{"compound": "free-standing HfO₂ slab (parent phase: tetragonal P42/nmc, orientation: (101), cation layers: 6)", "system": "indexed on a 3.6 × 3.6 × 5.2 Å cell, bare, doped with 1 Mg for Hf and 1 O vacancy per 45 Å² cell, dopants in the outermost cation layer", "method": "one-shot HSE06 on r²SCAN+rVV10 orbitals and geometries", "remark": "not checked against measurements; includes the doped film's leaving its phase", "solution energy (taking up rock-salt MgO and giving off monoclinic HfO2) [eV per Mg]": -1.286}